Calculated properties

formula & functional & min. Mo-Mo interatomic distance, d$_{min}$ [angstrom] \\
\hline
Σ3 CSL asymmetric tilt boundary in bcc Mo (GB planes (774) and (558), rotation axis [1$\bar{1}$0]) & DFT-r2SCAN & 2.45 \\